DFT results

Q: What does r2SCAN+rVV10 give for the Al4C3(0001) [R-3m]/YOF(0001) [R-3m] interface?
A: The interface separation energy is 0.43 J/m², the minimum atom–atom distance between film and substrate is 2.01 Å and the potential step due to the interface dipole is 0.65 eV.

Task: estimate the r2SCAN+rVV10 result for the TaP(101) [I41md]/InAs(110) [F-43m] interface (remark: this method failed a lab check: work of separation).
Answer: interface separation energy 1.79 J/m²

Task: estimate the r2SCAN+rVV10 result for the Ni3Si(100) [Pm-3m]/ZrTe(10-10) [P-6m2] interface.
Answer: interface separation energy 2.17 J/m², minimum atom–atom distance between film and substrate 2.36 Å and ΔΦ (Ni3Si relative to ZrTe) 0.43 eV

Q: What does r2SCAN+rVV10 give for the RbHgF3(110) [Pm-3m]/CuAlS2(110) [I-42d] interface?
A: The interface separation energy is 1.33 J/m², the minimum atom–atom distance between film and substrate is 1.70 Å and the potential step due to the interface dipole is -0.40 eV.

Q: What does r2SCAN+rVV10 give for a film of TiAl(101) on BaO-terminated BaZrO3(001) (remark: this method failed a lab check: a work of adhesion's change between two substrates)?
A: The work of interfacial separation per unit area is 0.90 J/m², the Wad (capped at 2γ_metal) is 0.90 J/m² and the contact angle is 124 deg.

Task: estimate the r2SCAN+rVV10 result for the Ca2AsI(0001) [R-3m]/AlSb(111)B [F-43m] interface.
Answer: interface separation energy 0.31 J/m², minimum atom–atom distance between film and substrate 2.77 Å and potential step due to the interface dipole -0.29 eV

Task: estimate the r2SCAN+rVV10 result for Cmc21 MoP2(010) on I41md NbP(101).
Answer: interface separation energy 1.95 J/m², minimum atom–atom distance between film and substrate 2.09 Å and ΔΦ (MoP2 relative to NbP) 0.51 eV

Task: estimate the r2SCAN+rVV10 result for the BiTi8O7(010) [Cmmm]/MgMoN2(0001) [P63/mmc] interface (remark: this method failed a lab check: work of separation).
Answer: interface separation energy 1.58 J/m²

Task: estimate the r2SCAN+rVV10 result for the Mo3Ge(110) [Pm-3n]/InP(110) [F-43m] interface (remark: this method failed a lab check: work of separation).
Answer: interface separation energy 3.27 J/m²

Task: estimate the r2SCAN+rVV10 result for the CoPt(100) [P4/mmm]/KYS2(10-11) [R-3m] interface (remark: this method failed a lab check: work of separation).
Answer: interface separation energy 1.32 J/m²

Q: What does r2SCAN+rVV10 give for the TaSi2(0001) [P6422]/FePt(101) [P4/mmm] interface?
A: The interface separation energy is 4.35 J/m², the minimum atom–atom distance between film and substrate is 2.35 Å and the ΔΦ (TaSi2 relative to FePt) is -0.59 eV.

Q: What does r2SCAN+rVV10 give for the LiPd(0001) [P-6m2]/PtS2(0001) [P-3m1] interface (remark: this method failed a lab check: work of separation)?
A: The interface separation energy is 1.73 J/m².